Computed values

| formula | space group | system | method | remark | result |
|---|---|---|---|---|---|
| Rb2PdF3Br | Amm2 | (110) surface, 3.6 Å film | vdW-DF-C09 | doubtful: it includes the strain energy of another functional's geometry | surface energy σ 0.31 J/m² |
| intermetallic IrRh2Ni2Al5 | P4/mmm | (110) surface, 8.3 Å film | DFT-r2SCAN | - | surface energy σ 1.86 J/m² |
| Rh4Ni | Immm | (001) surface, 19.7 Å film | MS0 | - | calculated band gap 0.00 eV |
| In4Ga3AlSb8 (indium gallium aluminum antimonide) | Cm | point defect In_{Ga}× (site 2 of 3), 32-atom cell, from the pure elements | r2SCAN+rVV10 | doubtful: it includes the strain energy of another functional's geometry | defect formation energy -0.12 eV |
| Cu2OCl2 | Fddd | S substituting for Cl, 25% S | DFT-r2SCAN | doubtful | lattice parameter a 7.941 Å; b-axis lattice constant 9.243 Å |
| CsI2Br | Pnma | (001) surface, 4.8 Å film | DFT-PBEsol | - | ionization potential 6.09 eV |
| SrCaCu2P2 (strontium calcium copper phosphide) | P-3m1 | - | DFT-r2SCAN | - | lattice parameter a 4.058 Å; c lattice constant 8.193 Å; crystal density 4.502 g/cc; mean nearest-neighbour (NN) spacing 2.597 Å; min. internuclear distance 2.343 Å |
| intermetallic La2Zn2Al3 | Cmcm | point defect Y_{La} (12-fold site), 12.5% Y | DFT-PBEsol | - | near-Fermi-level density of states (DOS, window half-width ≈ 0.4 eV) 0.588 states/eV per atom |
| MgHg2Zn2Se5 | I-4m2 | - | HISS | - | calculated minimum vertical band gap 1.703 eV; harmonic mean of the directional hole effective masses 0.287 m_e |
| Na2LiCoH6 | Fm-3m | - | SOGGA | - | average high-frequency dielectric constant 4.341; orientationally averaged refractive index in the long-wavelength limit 2.083; refractive index difference ne − no 0.000 |
| VRhNiZn | P4mm | - | DFT-r2SCAN | - | lattice parameter a 2.731 Å; c lattice constant 6.750 Å; crystal density 9.169 g/cc; mean nearest-neighbour (NN) spacing 2.533 Å; min. internuclear distance 2.511 Å |
| MgPb2S3 (magnesium lead sulfide) | Immm | (001) surface, 12.2 Å film | MACE-MPA-0 (machine-learned potential) | - | surface energy σ 0.20 J/m² |
| Ba4Ag2O | P21/m | neutral Ag vacancy (site 1 of 2), 28-atom cell | BLYP | - | near-Fermi-level density of states (DOS, window half-width ≈ 0.4 eV) 0.658 states/eV per atom |
| intermetallic TiCuAl | P-6m2 | - | PET-OMat-S (machine-learned potential) | - | lowest zone-center optical phonon frequency (negative if imaginary) 95.31 cm-1 |
| HfZrCS | P6_3mc | point defect v_{Hf}×, 32-atom cell | r2SCAN+SOC | - | near-Fermi-level density of states (DOS, window half-width ≈ 0.4 eV) 0.241 states/eV per atom |
| Hf6Al2N (hafnium aluminum nitride) | Fm-3m | point defect C_{i}×, 36-atom cell | DFT-r2SCAN | - | maximum atomic displacement in the host lattice 0.072 Å |
| intermetallic LaPdCuZn | R3m | - | DFT-r2SCAN | - | lattice parameter a 4.355 Å; c lattice constant 14.65 Å |
| RbIF | - | (101)-oriented slab, about 8 Å thick (on the ordered crystal's own axes), with Cs for the outermost Rb | HISS | - | ionization potential 4.98 eV |
| intermetallic Nb2Pt3 | Immm | (001) surface, 7.1 Å film | DFT-r2SCAN | - | near-Fermi-level density of states (DOS, window half-width ≈ 0.2 eV) 1.438 states/eV per atom |
| intermetallic Hf3ZrIn3 | P6_3/m | - | DFT-r2SCAN | - | lattice parameter a 8.405 Å; c lattice constant 5.030 Å; crystal density 10.48 g/cc; mean nearest-neighbour (NN) spacing 2.948 Å; min. internuclear distance 2.923 Å |
| Ti4RuNi3Si4 (titanium ruthenium nickel silicide) | Pm | point defect Si_{Ti}× (site 2 of 4), 24-atom cell, from the pure elements | PET-OMAD-S (machine-learned potential) | - | defect formation energy 2.27 eV |
| KNiIrCl6 (potassium nickel iridium chloride) | P312 | point defect K_{i}×, 27-atom cell, from the pure elements | DFT-PBEsol | - | defect formation energy -1.43 eV |
| Cr3Mn3O8 (chromium manganese oxide) | C2/m | point defect v_{O}× (site 2 of 3), 28-atom cell | DFT-PBEsol | not the ground state; doubtful: the moment doesn't fit the electron count, so bands are partly filled on this k-mesh | total spin moment per cell 45.78 μ_B; largest atomic spin magnetic moment 4.060 μ_B |
| 1T-tantalum disulphide | P-3m1 | point defect Pb_{Ta}, 1 in 18 | optB86b-vdW | doubtful: it includes the strain energy of another functional's geometry | substitutional energy 3.80 eV |